Relaxed structures from a DFT study of interstitial Ag at the perfect screw dislocation in CdTe (F-43m)

They can include metastable forms and reference structures, such as a clean host or a free molecule. Learned potentials proposed many of the starting structures, and made any amorphous part.

The defect in the dipole's cell (AgCd288Te288, charge +2, net moment 1 μB), relaxed in r2SCAN:
577
Lattice="24.4714 -22.6404 2.3182 23.7863 22.6404 -2.3204 0 0 18.5481" pbc="T T T"
Te 14.302 10.77 -1.085
Cd 16.998 11.645 -0.875
Cd 33.035 11.894 -0.856
Te 17.026 14.474 -0.882
Cd 30.329 8.122 -0.787
Te 27.674 7.124 -0.671
Cd 22.314 7.96 -0.664
Te 30.357 10.947 -0.702
Te 22.34 10.794 -0.648
Cd 24.999 11.784 -0.612
Cd 19.664 15.486 -0.527
Cd 27.658 15.611 -0.493
Te 25.001 14.616 -0.447
Te 19.648 18.315 -0.171
Te 27.614 18.436 -0.194
Cd 22.293 19.322 -0.137
Te 2.276 -0.459 0.287
Cd 4.932 0.524 0.319
Cd 45.114 0.386 0.427
Cd 14.452 -3.309 0.484
Te 10.288 -0.431 0.53
Te 42.439 -0.631 0.635
Te 4.893 3.35 0.576
Cd 7.561 4.292 0.762
Te 7.568 7.13 0.81
Cd 39.764 4.225 0.881
Te 39.745 7.056 1.041
Cd 36.156 -7.129 1.133
Cd 10.257 8.007 1.076
Te 14.609 -11.768 1.203
Te 36.475 -4.261 1.229
Cd 37.05 0.579 1.189
Te 37.05 3.389 1.208
Cd 12.962 11.701 1.218
Te 12.941 3.241 1.29
Cd 34.369 8.11 1.319
Cd 11.93 -6.943 1.439
Cd 12.912 0.406 1.4
Te 15.627 6.984 1.361
Te 34.374 10.937 1.44
Cd 15.63 4.144 1.527
Cd 31.642 4.388 1.524
Te 31.682 7.203 1.521
Cd 18.307 7.907 1.533
Te 18.332 10.743 1.467
Te 9.255 -7.914 1.645
Te 34.314 -0.222 1.567
Cd 29.004 11.86 1.631
Te 11.936 -4.11 1.747
Cd 34.104 -2.965 1.731
Te 20.992 3.227 1.708
Te 29.005 3.371 1.711
Te 23.665 7.049 1.66
Cd 26.323 8.039 1.653
Te 26.345 10.87 1.702
Cd 20.991 11.726 1.662
Te 18.335 -0.584 1.829
Cd 23.646 4.218 1.755
Te 20.99 14.562 1.798
Te 29.007 14.69 1.81
Cd 20.988 0.399 1.932
Cd 28.97 0.554 1.887
Cd 23.651 15.548 1.874
Cd 6.481 -3.212 2.006
Te 26.349 -0.472 1.985
Cd 26.255 19.374 2.141
Te 23.603 18.375 2.177
Te 23.834 -4.29 2.427
Te 31.768 -4.232 2.413
Cd 26.461 -3.281 2.389
Cd 18.513 -3.363 2.498
Te 6.276 -0.428 2.619
Cd 0.912 0.473 2.625
Te 46.507 -0.523 2.707
Te 29.357 -7.986 2.832
Cd 23.958 -7.111 2.766
Te 15.864 -4.301 2.808
Cd 23.984 -18.432 2.876
Te 21.299 -8.073 2.857
Cd 32.04 -7.089 2.925
Cd 8.924 0.544 2.854
Te 21.313 -19.417 2.966
Te 23.995 -15.595 2.992
Cd 26.665 -14.627 2.989
Te 26.683 -11.786 2.951
Cd 21.313 -10.904 2.997
Cd 29.352 -10.835 3.024
Cd 41.069 0.348 3.008
Cd 43.75 4.166 2.979
Cd 18.644 -14.671 3.134
Cd 15.934 -7.116 3.125
Te 8.915 3.367 3.091
Te 18.64 -11.84 3.179
Te 34.737 -11.781 3.235
Te 41.068 3.2 3.172
Te 40.336 -4.413 3.384
Te 11.598 7.052 3.421
Cd 38.41 8.04 3.383
Cd 13.271 -10.785 3.55
Te 37.459 -8.086 3.478
Te 38.314 -0.439 3.501
Cd 35.708 4.343 3.546
Cd 37.816 -3.218 3.564
Cd 11.594 4.206 3.575
Te 35.713 7.163 3.621
Te 14.301 10.777 3.557
Te 13.266 -7.951 3.714
Cd 40.154 -7.221 3.731
Cd 14.289 7.933 3.66
Te 14.291 -0.661 3.84
Te 33.011 3.471 3.826
Cd 16.995 11.662 3.771
Cd 33.038 11.891 3.78
Te 17.007 14.504 3.767
Cd 32.909 0.675 3.903
Te 16.961 3.183 3.869
Te 19.647 6.987 3.867
Cd 30.333 8.12 3.853
Te 30.361 10.945 3.935
Cd 7.894 -6.997 3.989
Cd 19.626 4.15 4.004
Cd 27.65 4.296 4.031
Te 27.678 7.122 3.967
Cd 22.309 7.969 3.97
Te 22.33 10.805 3.982
Cd 24.992 11.791 4.023
Cd 16.939 0.338 4.103
Te 25.003 3.297 4.081
Cd 19.656 15.499 4.12
Cd 27.649 15.612 4.141
Cd 10.47 -3.165 4.192
Te 30.331 -0.408 4.216
Te 24.988 14.623 4.185
Te 7.827 -4.164 4.292
Te 22.358 -0.533 4.273
Cd 24.996 0.473 4.289
Te 27.59 18.437 4.44
Cd 42.792 -3.338 4.505
Te 19.627 18.328 4.499
Cd 22.283 19.322 4.514
Te 27.815 -4.251 4.723
Cd 22.498 -3.337 4.731
Cd 30.41 -3.196 4.707
Te 19.856 -4.319 4.831
Te 2.268 -0.461 4.92
Cd 4.926 0.52 4.954
Te 25.32 -8.037 5.096
Cd 27.981 -7.074 5.131
Cd 14.453 -3.306 5.12
Cd 45.138 0.412 5.06
Te 25.347 -19.339 5.183
Cd 28.015 -18.367 5.214
Cd 19.95 -7.137 5.172
Te 10.287 -0.431 5.167
Te 4.891 3.346 5.211
Te 28.024 -15.53 5.309
Cd 22.646 -14.674 5.316
Te 22.659 -11.836 5.313
Cd 25.326 -10.874 5.264
Te 33.454 -7.941 5.297
Te 42.46 -0.592 5.261
Te 19.973 -15.637 5.438
Cd 30.697 -14.578 5.434
Te 30.723 -11.731 5.358
Te 17.285 -8.065 5.435
Cd 7.558 4.289 5.399
Te 7.566 7.128 5.446
Cd 17.295 -10.894 5.508
Cd 33.408 -10.81 5.526
Cd 39.767 4.231 5.515
Te 39.747 7.061 5.678
Cd 10.254 8.004 5.715
Te 14.61 -11.767 5.84
Cd 36.154 -7.141 5.786
Cd 37.046 0.601 5.84
Te 36.486 -4.263 5.895
Te 12.941 3.242 5.926
Te 37.05 3.406 5.851
Cd 12.956 11.692 5.863
Cd 12.912 0.407 6.037
Te 15.627 6.987 5.998
Cd 34.37 8.109 5.961
Cd 11.932 -6.943 6.076
Ag 40.41 -4.437 6.056
Te 18.321 10.761 6.116
Te 34.375 10.936 6.079
Te 34.318 -0.221 6.211
Cd 15.63 4.146 6.164
Cd 31.649 4.378 6.161
Te 31.685 7.195 6.159
Cd 18.303 7.922 6.17
Te 9.258 -7.916 6.281
Te 20.991 3.227 6.331
Te 29.009 3.368 6.349
Te 23.663 7.052 6.289
Cd 26.321 8.04 6.286
Te 26.345 10.871 6.331
Cd 20.986 11.728 6.298
Cd 29.004 11.861 6.264
Te 11.938 -4.111 6.382
Cd 34.11 -2.961 6.399
Cd 23.643 4.221 6.389
Te 20.984 14.566 6.436
Te 29.008 14.69 6.439
Te 18.334 -0.584 6.463
Cd 28.975 0.551 6.526
Cd 23.646 15.552 6.513
Cd 6.462 -3.215 6.643
Te 26.354 -0.473 6.622
Cd 20.986 0.399 6.563
Te 23.583 18.377 6.833
Cd 26.238 19.373 6.782
Cd 26.476 -3.282 7.023
Te 23.845 -4.288 7.063
Te 31.772 -4.235 7.052
Cd 18.511 -3.363 7.133
Te 46.51 -0.518 7.344
Te 6.27 -0.43 7.255
Cd 0.915 0.475 7.262
Cd 23.96 -7.109 7.402
Te 15.863 -4.302 7.444
Cd 23.994 -18.423 7.512
Te 21.301 -8.072 7.493
Te 29.362 -7.983 7.471
Cd 8.919 0.539 7.491
Te 21.32 -19.397 7.601
Te 24 -15.587 7.629
Cd 26.67 -14.623 7.626
Te 26.687 -11.782 7.589
Cd 21.315 -10.903 7.633
Cd 32.047 -7.092 7.574
Cd 41.092 0.361 7.645
Cd 29.356 -10.832 7.663
Te 8.912 3.363 7.728
Cd 18.646 -14.669 7.769
Te 18.641 -11.838 7.815
Cd 15.935 -7.117 7.762
Te 41.071 3.21 7.808
Te 34.731 -11.784 7.875
Cd 38.411 8.04 8.022
Te 37.453 -8.096 8.129
Te 38.334 -0.432 8.13
Te 11.597 7.048 8.058
Cd 13.271 -10.786 8.187
Cd 37.815 -3.196 8.208
Cd 11.591 4.202 8.212
Cd 35.71 4.342 8.197
Te 14.301 10.771 8.2
Te 35.714 7.163 8.263
Cd 14.288 7.927 8.3
Te 13.266 -7.952 8.351
Cd 40.158 -7.285 8.426
Cd 16.992 11.66 8.442
Cd 33.036 11.892 8.417
Te 14.289 -0.664 8.476
Te 16.959 3.178 8.504
Te 33.014 3.466 8.468
Te 19.654 6.969 8.486
Cd 30.33 8.12 8.485
Te 17.012 14.495 8.472
Cd 7.895 -6.999 8.622
Cd 32.917 0.668 8.554
Cd 19.629 4.134 8.633
Te 27.675 7.123 8.601
Cd 22.31 7.966 8.603
Te 22.335 10.801 8.611
Te 30.358 10.946 8.57
Te 40.26 -4.474 8.718
Cd 16.937 0.333 8.738
Te 24.999 3.298 8.714
Cd 27.647 4.296 8.665
Cd 24.996 11.788 8.655
Cd 10.47 -3.167 8.824
Te 24.999 14.62 8.812
Cd 19.661 15.484 8.772
Cd 27.657 15.61 8.774
Te 7.826 -4.165 8.919
Te 22.355 -0.531 8.906
Te 30.335 -0.409 8.856
Cd 24.994 0.474 8.921
Te 27.604 18.436 9.064
Cd 42.809 -3.309 9.19
Te 19.602 18.311 9.167
Cd 22.252 19.322 9.176
Te 27.825 -4.248 9.362
Cd 22.496 -3.335 9.36
Cd 30.424 -3.195 9.351
Te 19.855 -4.32 9.465
Te 2.266 -0.462 9.559
Cd 4.924 0.518 9.592
Te 25.32 -8.035 9.732
Cd 45.154 0.426 9.699
Te 25.35 -19.337 9.819
Cd 19.95 -7.137 9.808
Cd 27.979 -7.072 9.767
Cd 14.451 -3.309 9.756
Te 10.284 -0.434 9.804
Te 4.89 3.345 9.848
Cd 19.969 -18.467 9.939
Cd 28.018 -18.366 9.851
Te 28.027 -15.528 9.946
Te 22.66 -11.833 9.95
Cd 25.327 -10.872 9.901
Te 33.467 -7.933 9.941
Te 42.476 -0.566 9.904
Cd 22.648 -14.67 9.953
Te 30.728 -11.727 9.996
Cd 7.558 4.289 10.035
Te 19.975 -15.63 10.075
Cd 30.7 -14.574 10.071
Cd 17.296 -10.894 10.145
Te 17.285 -8.065 10.072
Te 7.567 7.127 10.083
Cd 33.412 -10.803 10.168
Cd 39.769 4.226 10.158
Te 39.747 7.057 10.316
Cd 36.17 -7.122 10.444
Cd 10.255 8.006 10.351
Te 14.61 -11.768 10.478
Cd 37.058 0.575 10.491
Te 37.057 3.385 10.491
Cd 12.963 11.706 10.503
Te 36.533 -4.257 10.581
Te 12.938 3.235 10.563
Te 15.626 6.972 10.635
Cd 34.367 8.111 10.6
Cd 11.931 -6.945 10.712
Cd 12.909 0.4 10.674
Te 18.354 10.699 10.736
Te 34.373 10.938 10.717
Cd 15.628 4.134 10.801
Cd 31.641 4.385 10.792
Te 31.681 7.201 10.793
Cd 18.315 7.868 10.799
Te 9.256 -7.916 10.917
Te 34.326 -0.236 10.858
Te 23.661 7.05 10.925
Cd 26.319 8.039 10.922
Cd 20.999 11.718 10.934
Cd 29.003 11.86 10.901
Te 11.936 -4.112 11.017
Te 20.989 3.225 10.968
Te 29.004 3.369 10.983
Cd 23.642 4.219 11.025
Te 26.344 10.871 10.968
Cd 34.158 -2.98 11.122
Te 18.334 -0.586 11.1
Te 21.014 14.551 11.07
Te 29.008 14.69 11.076
Cd 23.668 15.547 11.146
Cd 20.986 0.397 11.199
Cd 28.971 0.552 11.16
Cd 6.473 -3.214 11.273
Te 26.349 -0.471 11.256
Te 23.621 18.373 11.45
Cd 26.268 19.378 11.408
Cd 26.463 -3.28 11.649
Te 23.836 -4.289 11.696
Te 31.782 -4.228 11.7
Cd 18.511 -3.365 11.77
Te 6.269 -0.431 11.893
Cd 0.915 0.471 11.903
Cd 23.958 -7.109 12.038
Te 46.508 -0.516 11.988
Cd 24.001 -18.418 12.15
Te 21.299 -8.072 12.13
Te 29.358 -7.983 12.106
Te 15.863 -4.303 12.081
Cd 8.918 0.538 12.128
Te 21.327 -19.386 12.239
Te 26.686 -11.78 12.226
Cd 32.039 -7.087 12.208
Te 24.002 -15.583 12.266
Cd 26.672 -14.621 12.262
Cd 21.313 -10.903 12.27
Cd 29.355 -10.832 12.299
Cd 41.109 0.363 12.301
Cd 18.646 -14.67 12.408
Cd 15.934 -7.118 12.399
Te 8.909 3.361 12.365
Te 18.64 -11.838 12.453
Te 34.739 -11.782 12.513
Te 41.077 3.21 12.45
Te 11.591 7.039 12.695
Cd 38.411 8.038 12.659
Cd 13.271 -10.786 12.825
Te 37.481 -8.086 12.777
Te 38.364 -0.471 12.765
Cd 11.589 4.195 12.85
Cd 35.71 4.339 12.826
Te 14.302 10.751 12.833
Cd 37.946 -3.263 12.879
Te 35.714 7.16 12.898
Cd 14.283 7.911 12.935
Te 13.265 -7.952 12.988
Cd 40.192 -7.255 13.129
Te 14.289 -0.666 13.114
Te 16.96 3.173 13.143
Te 33.008 3.478 13.098
Te 19.655 6.96 13.136
Cd 30.327 8.122 13.123
Cd 17.02 11.543 13.066
Cd 33.034 11.894 13.055
Te 17.088 14.358 13.078
Cd 32.908 0.684 13.179
Te 27.673 7.124 13.238
Cd 22.31 7.959 13.242
Te 30.356 10.947 13.208
Cd 7.895 -6.998 13.259
Cd 19.63 4.126 13.275
Cd 27.645 4.297 13.302
Te 22.34 10.794 13.253
Cd 24.998 11.786 13.294
Cd 16.938 0.33 13.376
Te 24.997 3.298 13.352
Cd 19.681 15.474 13.401
Cd 27.661 15.612 13.414
Cd 10.472 -3.167 13.461
Te 22.354 -0.531 13.544
Te 30.33 -0.406 13.49
Te 25.004 14.618 13.455
Te 7.828 -4.164 13.555
Cd 24.992 0.473 13.559
Te 27.612 18.438 13.703
Te 19.711 18.291 13.805
Cd 22.333 19.324 13.803
Te 40.254 -4.526 13.867
Cd 42.831 -3.354 13.865
Te 27.798 -4.253 13.992
Cd 22.496 -3.336 13.999
Cd 30.389 -3.195 13.974
Te 19.855 -4.32 14.103
Te 2.27 -0.46 14.199
Cd 4.927 0.521 14.231
Cd 45.147 0.417 14.347
Te 25.315 -8.036 14.37
Cd 19.949 -7.138 14.445
Cd 27.976 -7.075 14.404
Cd 14.452 -3.31 14.394
Te 10.285 -0.434 14.44
Te 25.349 -19.34 14.458
Cd 28.016 -18.369 14.489
Cd 25.325 -10.873 14.538
Te 4.89 3.347 14.487
Cd 19.973 -18.466 14.58
Te 28.024 -15.532 14.583
Cd 22.649 -14.67 14.591
Te 22.658 -11.833 14.587
Te 30.719 -11.735 14.632
Te 33.447 -7.949 14.571
Te 42.48 -0.594 14.555
Te 19.976 -15.629 14.713
Cd 30.697 -14.581 14.708
Te 17.284 -8.066 14.709
Cd 7.558 4.289 14.673
Te 7.566 7.127 14.721
Cd 17.295 -10.895 14.783
Cd 33.403 -10.814 14.801
Cd 39.765 4.223 14.797
Te 39.746 7.055 14.954
Cd 10.255 8.003 14.988
Te 14.609 -11.769 15.115
Cd 36.14 -7.113 15.06
Te 36.361 -4.243 15.122
Cd 37.071 0.561 15.11
Te 37.054 3.375 15.118
Cd 12.959 11.702 15.127
Te 12.938 3.234 15.201
Cd 34.367 8.111 15.234
Cd 11.93 -6.944 15.35
Cd 12.91 0.4 15.312
Te 15.626 6.97 15.273
Cd 15.628 4.132 15.439
Cd 31.641 4.386 15.43
Te 31.68 7.202 15.43
Te 18.36 10.684 15.404
Te 34.372 10.938 15.353
Te 34.315 -0.198 15.487
Cd 18.317 7.856 15.455
Cd 29.003 11.862 15.54
Te 9.255 -7.914 15.555
Te 20.99 3.224 15.612
Te 29.003 3.37 15.62
Te 23.662 7.049 15.567
Cd 26.32 8.039 15.561
Te 26.344 10.871 15.609
Cd 21.005 11.709 15.576
Te 11.936 -4.111 15.656
Cd 34.024 -2.927 15.679
Te 18.334 -0.586 15.739
Cd 23.642 4.218 15.664
Te 21.017 14.541 15.716
Te 29.008 14.691 15.718
Cd 20.987 0.396 15.839
Cd 28.968 0.553 15.796
Cd 23.668 15.541 15.788
Cd 6.48 -3.212 15.911
Te 26.348 -0.472 15.894
Te 23.647 18.367 16.101
Cd 26.288 19.379 16.054
Te 23.835 -4.288 16.336
Te 31.716 -4.241 16.334
Cd 26.464 -3.282 16.292
Cd 18.511 -3.365 16.408
Te 6.275 -0.429 16.53
Cd 0.917 0.476 16.543
Te 46.516 -0.522 16.628
Te 29.352 -7.987 16.745
Cd 23.957 -7.109 16.676
Te 15.863 -4.303 16.719
Cd 23.998 -18.421 16.788
Te 21.297 -8.073 16.768
Cd 32.036 -7.095 16.84
Cd 8.922 0.542 16.765
Te 21.325 -19.393 16.88
Te 23.999 -15.587 16.904
Cd 26.669 -14.624 16.899
Te 26.682 -11.784 16.863
Cd 21.312 -10.904 16.908
Cd 29.351 -10.835 16.936
Cd 41.078 0.342 16.929
Cd 43.749 4.164 16.897
Cd 18.645 -14.672 17.046
Cd 15.934 -7.118 17.036
Te 8.913 3.365 17.002
Te 18.639 -11.841 17.09
Te 34.735 -11.786 17.146
Te 41.067 3.193 17.086
Te 40.298 -4.471 17.3
Te 11.598 7.048 17.332
Cd 38.41 8.039 17.295
Te 37.468 -8.09 17.383
Cd 37.776 -3.263 17.417
Te 38.325 -0.48 17.409
Cd 13.27 -10.786 17.461
Cd 11.593 4.203 17.486
Cd 35.712 4.336 17.455
Te 35.714 7.158 17.53
Te 13.264 -7.951 17.626
Cd 40.187 -7.273 17.632
Cd 14.289 7.927 17.569
Te 33.008 3.484 17.739
Te 14.29 -0.665 17.752
Cd 32.901 0.691 17.82
Te 16.96 3.175 17.782
Te 19.659 6.96 17.79
Cd 7.895 -6.996 17.899
Cd 19.631 4.126 17.921
Cd 27.647 4.297 17.94
Cd 16.939 0.331 18.015
Te 24.999 3.297 17.991
Cd 10.473 -3.165 18.1
Te 30.327 -0.405 18.128
Te 7.829 -4.162 18.197
Te 22.354 -0.53 18.184
Cd 24.994 0.473 18.198
Cd 42.709 -3.394 18.422
Te 27.796 -4.253 18.639
Cd 22.496 -3.335 18.639
Cd 30.385 -3.192 18.63
Te 19.855 -4.319 18.741
Te 25.314 -8.039 19.007
Cd 27.974 -7.076 19.042
Te 25.349 -19.337 19.097
Cd 28.017 -18.366 19.127
Cd 19.95 -7.137 19.083
Te 28.025 -15.53 19.221
Cd 22.645 -14.675 19.229
Te 22.656 -11.837 19.225
Cd 25.323 -10.876 19.176
Te 33.455 -7.944 19.205
Cd 30.697 -14.578 19.345
Te 30.722 -11.732 19.269
Te 17.284 -8.066 19.346
Te 19.972 -15.638 19.351
Cd 17.295 -10.895 19.419
Cd 33.407 -10.812 19.435
